Computed values

| Compound | Space group | Functional | Result |
|---|---|---|---|
| GeSiTe3(10-13) surface | P-31m | r²SCAN | surface energy 0.11 J/m2 |
| Ca2GeO4 (dicalcium germanate) | Cmc21 | r²SCAN0 | magnetic moment 0.00 μB/atom |